Computed values

TiTaPtAl3 (Amm2), (110) surface, 8.2 Å film
functional: PBEsol
surface energy: 2.21 J/m²

TiAl$_{2}$(010) slab (Pmmn, orthorhombic), film 9.4 angstroms in thickness
functional: LDA
work function: 3.76 eV

Mg$_{2}$RhIn$_{3}$ (Pmma, orthorhombic), neutral N$_{i}$, supercell size: 24 atoms
functional: HSE06
density of states within about 0.4 eV of the Fermi level: 0.258 states/eV per atom

PdNb2Se6 (C2/m), Sb substituting for Se (site 2 of 3), 1 in 30
functional: v2-sregTM
density of states within about 0.4 eV of the Fermi level: 0.266 states/eV per atom

AuNiSb(110) slab (F-43m, cubic), film 8.5 angstroms in thickness
functional: MACE-MPA-0 (machine-learned potential)
surface energy: 0.69 J/m²

AgBSe$_{2}$, thin (110)-oriented layer, thickness t ≈ 8 Å (ordered-cell indices), S substitution at the outermost Se sites
functional: PBEsol
electron affinity: 3.81 eV

Rb$_{2}$CaZn$_{2}$Se$_{2}$S$_{2}$ (Cm, monoclinic)
functional: r²SCAN+D4
mean electronic relative permittivity: 4.336
long-wavelength refractive index (mean over directions): 2.082

Tl$_{4}$SiS$_{4}$ (Cc, monoclinic), Cd$_{Tl}$ (site 1 of 4), x_Cd = 6.25%
functional: r²SCAN
calculated widest gap near the Fermi level: 0.953 eV
calculated gap between filled and empty levels: 0.450 eV
experimental value: undoped Tl4SiS4 (phase not stated): band gap = 2.2 eV

Ti$_{3}$Mo$_{3}$Ge$_{2}$Si(10-10) slab (P-62m, hexagonal), film 18.1 angstroms in thickness
functional: r²SCAN
work function: 4.22 eV

V$_{12}$GaCoRh$_{2}$ (Fm-3, cubic)
functional: MACE-MPA-0 (machine-learned potential)
energy of formation: -0.25 eV per atom

MgY4In3 (I4/mmm)
functional: PBEsol
energy of formation: -0.47 eV per atom

Sr$_{5}$Ag$_{2}$In (Fmmm, orthorhombic), La$_{Sr}$ (9-fold site), on 1 of 20 sublattice sites
functional: rMS-RPBEl
density of states within about 0.4 eV of the Fermi level: 0.822 states/eV per atom

MnCoGe (P31m, trigonal)
functional: PBEsol
lattice constant a: 6.089 Å
lattice constant c: 3.494 Å

Pt$_{2}$B (P6$_{3}$/mmc, hexagonal), Sc$_{Pt}$, on 1 of 16 sublattice sites
functional: PET-OMAD-S (machine-learned potential)
substitution energy: -1.89 eV

La2ZnO2 (I4/mmm), C substituting for O, 1 in 10
functional: r²SCAN
density of states within about 0.4 eV of the Fermi level: 0.332 states/eV per atom

CaAu$_{2}$Si$_{2}$(100) slab (I4/mmm, tetragonal), film 6.5 angstroms in thickness
functional: HSE12+SOC
remark: doubtful
work function: 4.19 eV